Calculated properties

crystal & symmetry & method & ΔE$_{f}$ [eV per atom] \\
\hline
Y3Al & P63/mmc & r²SCAN & -0.21 \\